Simulation summary

| crystal | theory | remark | log10 of an upper bound on the high-pressure rate constant in s⁻¹ (200 °C) | log10 of an upper bound on the high-pressure rate constant in s⁻¹ (300 °C) | log10 of an upper bound on the high-pressure rate constant in s⁻¹ (400 °C) |
|---|---|---|---|---|---|
| gas-phase reaction Si(NEt2)(OMe)3 → Si(NEt2)(OMe)2 + OMe | a collision-limit estimate on r²SCAN-D4//PBE0-D3(BJ) | not checked against measurements | -32.7 | -23.6 | -17.2 |